DFT results

| compound | symmetry | method | remark | energy of mixing from SnScSbS4 and GeScSbS4 in the I-4m2 structure [meV/atom] |
|---|---|---|---|---|
| SnGeSc2Sb2S8 | C222 | HSEsol | doubtful: it includes the strain energy of another functional's geometry | -0.648 |